DFT results

Within PBEsol+U+V (U and V by linear response), LiMn11Ge11O32(CO4) (#1) (element: Mn) is found to have a DFT+U+V bandgap Eg (PBEsol functional) of 1.57 eV.